First-principles data

parallel bilayer of GaS on H-MoTe2 in AbA AbbA stacking, stacking listed bottom to top, anions in uppercase, layers strained to a common in-plane lattice constant by r2SCAN+rVV10 (remark: not checked against measurements) -> energy relative to AbA BccB stacking 71.52 meV per unit cell, interlayer distance between facing atomic planes 4.042 Å, electrostatic potential offset between vacuum plateaus (top minus bottom) 22.8 mV
parallel bilayer of GaSe-type AlS on H-MoTe2 midway between AbA BccB and AbA CaaC stacking, stacking listed bottom to top, anions in uppercase, layers strained to a common in-plane lattice constant by r2SCAN+rVV10 (remark: not checked against measurements) -> energy relative to AbA BccB stacking 16.34 meV per unit cell, interlayer distance between facing atomic planes 3.570 Å, electrostatic potential offset between vacuum plateaus (top minus bottom) 69.5 mV